First-principles data

| compound | space group | system | functional | remark | result |
|---|---|---|---|---|---|
| CaTi2O5 | Pbam | put: donor, on: anion, density: saturated, kelvin: 300, level: hse06-edges | py-sc-fermi, on r2SCAN's energies with HSE06's band edges | or more | common logarithm of the dissolved donor density N_D in atoms per cubic centimetre 21.4 |
| ordered Ba₀.₅Sr₁.₅TiO₄ | Amm2, no. 38 | put: donor, on: cation, density: saturated, kelvin: 300, level: hse06-edges | py-sc-fermi, on r2SCAN's energies with HSE06's band edges | or more | common logarithm of the dissolved donor density N_D in atoms per cubic centimetre 20.9 |
| PtS₄Ti | P3m1, no. 156 | - | py-sc-fermi, on r2SCAN+rVV10's energies with HSE06's band edges | - | common logarithm of the dissolved donor density N_D in atoms per cubic centimetre 20.9; common logarithm of the number of conduction electrons per cubic centimetre at 300 K 20.9; distance of the Fermi level below the conduction band edge (E_c − E_F) at 300 K -0.06 eV |